DFT results

Compound; Space group; System; Functional; Result
tetragonal Zr2AgAl2; P4/mbm; neutral Ag on the Zr site, 40-atom supercell; r²SCAN+rVV10; DOS within ~0.4 eV of EF 0.482 states/eV per atom
tetragonal Fe4Pt; I4/m; Co on the Pt site, sublattice concentration 1/5; HSEsol; "DOS within ~0.4 eV of EF 0.312 states/eV per atom; spin polarisation in the vicinity of the Fermi level -27.72 %; net spin magnetic moment per cell 63.13 μB; largest local magnetic moment (spin contribution) 3.154 μB"
cubic HfFe4Al; F-43m; W on the Hf site, sublattice concentration 1/4; PBEsol; "DOS within ~0.4 eV of EF 0.855 states/eV per atom; spin polarisation in the vicinity of the Fermi level -1.29 %; net spin magnetic moment per cell 23.79 μB; largest local magnetic moment (spin contribution) 1.719 μB"
tetragonal Ta3NbV2C6; P4mm; neutral C vacancy (next to 1 Nb and 5 Ta), 48-atom supercell; r²SCAN+SOC; DOS within ~0.4 eV of EF 0.437 states/eV per atom